interstitial H atom beneath the Mo(111) surface, H coverage 9.7 atoms/nm² (5 per cell), most weakly bound atom at its most stable site 2.15–4.3 Å below the surface, the rest staying adsorbed by r2SCAN+rVV10 on rescaled rev-vdW-DF2 geometries (remark: the same calculation in rev-vdW-DF2 missed its lab check on pure metals) -> relative energy (on-surface hydrogen taken as zero) 0.94 eV